Simulation summary

1. VCaBaF$_7$ (No. 14): r²SCAN+U shifted to the HSE06 gap long-wavelength refractive index 1.52, high-frequency dielectric constant ε$_∞$ 2.31, index of refraction at 589 nm 1.53, Δn(λ → ∞) 0.016, birefringence at 589 nm 0.016, Abbe no. 82
2. RaSbO$_2$Cl (No. 63): r²SCAN shifted to the HSE06 gap long-wavelength refractive index 1.93, high-frequency dielectric constant ε$_∞$ 3.73, index of refraction at 589 nm 1.98, Δn(λ → ∞) 0.113, birefringence at 589 nm 0.122, Abbe no. 30